With optPBE-vdW, we obtain for Co4 Ni4 Pd4 Pt1 (I4/m) (remark: doubtful: it includes the strain energy of another functional's geometry) an energy relative to the composition-weighted average of Co$_{4}$Pt$_{5}$Ni$_{4}$ and Co$_{4}$Pd$_{5}$Ni$_{4}$ in their I4/m forms of 9.931 meV atom⁻¹.